Compound, Symmetry, System, Method, c-axis lattice thermal conductivity at 300 K from the Boltzmann transport equation with r2SCAN [W/mK]
GaAlN2, P3m1, -, DFT (r2SCAN), 132.65
ZnBeO2, Pna2_1, temperature: 300, DFT (r2SCAN), 23.98
Cd4BeIn2Te8, I-4m2, temperature: 300, r2SCAN+rVV10, 3.02
ZnAlSbTe, Pmn21, temperature: 300, r2SCAN+rVV10, 14.73